| formula | symmetry | functional | result |
|---|---|---|---|
| WV | Pm-3m, cubic | vdW-DF2 | average DOS within approximately ±0.2 eV of the Fermi level 0.911 states/eV per atom; ⟨v_F⟩ 5.363 10⁵ m/s |
| SrCa2LaRu | P4/mmm, tetragonal | vdW-DF | average DOS within approximately ±0.2 eV of the Fermi level 0.805 states/eV per atom |